Simulation summary

* gas-phase ion-pair formation e⁻ + Ru(CO)2(tBu-dad) → Ru(CO)(tBu-dad)⁻ + CO⁺ + e⁻, tBu-dad: 1,4-di-tert-butyl-1,4-diazabutadiene: ωB97M-V//ωB97X-D3(BJ) (remark: not checked against measurements; a ground state's spin is unsure) thermochemical threshold Eth(0 K) 15.10 eV
* chd adsorbed on Ir(111) precovered with 2.5 Me-amd per nm², 1.61 nm² cell, Me-amd: N,N'-dimethylacetamidinate, chd: 1,3-cyclohexadiene: r2SCAN+rVV10//rev-vdW-DF2 (remark: the same calculation in rev-vdW-DF2 missed its lab check on clean surfaces; the clean surface's cell may differ in width) change in adsorbate binding energy from the clean surface (positive = weakened, negative = strengthened) 0.87 eV
* InAlP2 [P-4m2], Co on Al's site: r2SCAN with HSE06 band edges (remark: less sure for a partly filled d or f shell; this method missed its lab check) acceptor ionization energy (0/-) 0.52 eV, transition level ε(0/-) measured down from the CBM 1.74 eV
* wurtzite AlN doped with Hf (6.25% of cation sites), charge-compensated by cation vacancies (2.08% of cation sites), (0001) epitaxial film, biaxial strain of -1%, alloy modelled by one Al44Hf3N48 SQS, spatially uniform P reversal passing through hexagonal BN-like layers: r2SCAN+rVV10 (remark: this method missed its lab check; real films switch at far lower fields) theoretical intrinsic coercivity from the steepest slope of the polarization-reversal path, forward 34.4 MV/cm, intrinsic coercive field from the maximum slope of the switching path, backward 34.4 MV/cm
* bare a-Al2O3, recoil ejection of Al from the surface, single recoil event of 19.55 eV, Al knocked outward at 0° to the surface normal, starting 1.23 Å below the highest atom, 4 Al-O bonds to the substrate, 1.11 nm² supercell at 0 K: r2SCAN molecular dynamics (remark: a learned potential made the glass) atomic-sphere magnetic moment of the Al at t = 41.75 fs 0.00 Bohr magnetons, atomic-sphere magnetic moment of the Al at t = 49.37 fs 0.01 Bohr magnetons, atomic-sphere magnetic moment of the Al at t = 59.38 fs 0.01 Bohr magnetons, atomic-sphere magnetic moment of the Al at t = 70.33 fs 0.02 Bohr magnetons, atomic-sphere magnetic moment of the Al at t = 80.11 fs 0.03 Bohr magnetons
* polar Pca2_1 ZrO2(001) slab between the (110) faces of two tungsten electrodes shorted together, 8 cation planes thick, bcc W strained to fit the film, abrupt single-domain model, polarization counted from cubic fluorite, with 1 O added for each outermost cation at its top interface, polarized toward the top interface: PBEsol on r2SCAN+rVV10 geometries (remark: not checked against measurements) top-contact Schottky barrier for electrons minus that of the stoichiometric contact -0.56 eV
* homogeneous gas reaction in which Ru(CH2CHCHCH2)(CO)2 oxidatively adds CH4 to afford RuH(CH2CHCHCH2)(CH3)(CO)2: ωB97X-D3(BJ) (remark: a species has a lower, rearranged form; the path may end in a higher isomer of the product) Hirshfeld (stockholder) charge of ruthenium in the product 0.33 e
* the gas-phase protolysis W(OH)2F4 + H2O → W(OH)3F3 + HF: ωB97M-V//ωB97X-D3(BJ) (remark: this method missed its lab check on transition metals' reaction enthalpies) reaction enthalpy ΔHr (298 K) 21.8 kJ mol⁻¹, free enthalpy of reaction ΔrG at 100 °C and 1 bar 31.1 kJ mol⁻¹, free enthalpy of reaction ΔrG at 200 °C and 1 bar 33.3 kJ mol⁻¹, free enthalpy of reaction ΔrG at 300 °C and 1 bar 35.4 kJ mol⁻¹, free enthalpy of reaction ΔrG at 400 °C and 1 bar 37.3 kJ mol⁻¹
* amorphous In-Ga-Zn oxide (In:Ga:Zn = 3:2:1), O atom (bonded to 3 In and 1 Ga; 2.56 Å from the defect) at an O vacancy with one H 2.3 Å away (charge -1; as H on metal; the missing O was bonded to 2 In and 2 Ga; the metals nearest to the vacant site are In at 1.8 Å, Ga at 2.2 Å, In at 2.4 Å, Ga at 2.4 Å and In at 2.8 Å): r²SCAN (remark: such values missed their lab check; a learned potential made the glass; metals trap two of the electrons, and in HSE06 such forms are almost never as stable as charge +1) ¹⁷O quadrupole coupling C_Q (eQV_zz/h) 1.87 MHz, quadrupole asymmetry parameter η 0.64
* wet-etch step in which H3PO4 and H3O⁺ in water jointly break the Si-O bond of the SiO2 cluster model Si(OSiH3)3-OSiH3, 3 additional explicit water molecules, 1 M preassociated etchant, associative pathway: LC-ωPBE-D3(BJ)/SMD//B3LYP-D4 (remark: this method missed its lab check) Gibbs free energy barrier at 25 °C (largest rise from the reactants or any preceding minimum) 75.9 kJ mol⁻¹, decadic logarithm of the Eyring–Polanyi rate per bond in s⁻¹ at 25 °C with the pre-formed etchant complex at 1 mol dm⁻³ -0.5
* non-centrosymmetric orthorhombic ZrO2 (Pca2_1) with a cation-site Al fraction of 12.5%, a compensating O-site vacancy fraction of 3.12% and dopant clustering on adjacent sites, supercell of Zr28Al4O62, σij = 0 for all components: HSE06 (remark: not checked against measurements; uncertain, as one strain is very soft) Hill average of the bulk modulus, KH 162 GPa, modulus of rigidity (Hill average) 72 GPa
* AlClF2 adsorbate on Ni2Al3(10-11), Al-terminated: r2SCAN+rVV10//rev-vdW-DF2 (remark: the same calculation in rev-vdW-DF2 missed its lab check) E_ads (negative if bound) -2.81 eV, formation energy w.r.t. Al(s) + HCl(g) + HF(g) + H2(g) -6.39 eV
* hexagonal lanthanum oxide [P-3m1], manganese substituting for lanthanum (Mn_La), charge -1, spin 5/2, about C3v symmetry, nucleus: O with 1 Mn at 2.08 Å and 3 La at 2.41 to 2.48 Å, 2.08 Å from the atom with the most spin, mean of 3 alike: HSE06 Fermi contact hyperfine coupling a_iso of ¹⁷O -4.14 MHz, electron–nuclear dipolar coupling constant T for ¹⁷O (A∥ = A_iso + 2T) 0.40 MHz, nuclear quadrupole coupling constant of ¹⁷O -1.53 MHz, η 0.59, integrated spin magnetization in the atom's Voronoi volume 0.064 electrons, net s-electron spin within the atom's projector augmented-wave sphere 0.002 electrons
* isolated slab with 6 metal-atom layers built from bulk ferroelectric Pca21 HfO2 in the (100) orientation, polar axis: c, supercell: 1×2 (51 Å²), surfaces: bare, defects per supercell: 2 Lu_Hf + 1 V_O, dopant position: second cation layer: r2SCAN+rVV10 (remark: this method missed its lab check; the doped film is only metastable with the dopants in the middle; includes a rearrangement of a face with the dopants in the middle) Lu dopant segregation energy referenced to the mid-film position, negative for favorable segregation -0.175 eV per Lu
* amorphous In-Ga oxide (In:Ga = 1:5), O atom (bonded to 3 Ga at 1.83 to 2.09 Å), defect-free, quenched sample 4: LAK on r2SCAN geometries (remark: such values missed their lab check; a learned potential made the glass; the sign means little, as η is near 1) ¹⁷O quadrupole coupling C_Q (eQV_zz/h) 5.16 MHz
* the aqueous cleavage of the Si-N bond of Si(OH)3-NHSi(CH3)3 (a cluster model of SiCN) by water (helped by H3PO4), 3 further explicit waters, etchant at 1 mol/L, associative path: ωB97M-V/SMD//B3LYP-D4 (remark: this method missed its lab check) electronic energy of the pre-reaction complex with respect to the separated reactants -75.7 kJ mol⁻¹, electronic energy of transition state 1 (silicon–oxygen bond formation) referenced to the infinitely separated reactants -52.3 kJ mol⁻¹, ΔE_elec of the first intermediate (adduct) vs. separated reactants -63.2 kJ mol⁻¹, relative electronic energy of TS2 (H transfer, separated reactants as zero) -58.3 kJ mol⁻¹, ΔE_elec of INT2 (adduct) vs. separated reactants -63.1 kJ mol⁻¹, electronic energy of TS3 (Si-N bond cleavage) relative to the separated reactants -43.3 kJ mol⁻¹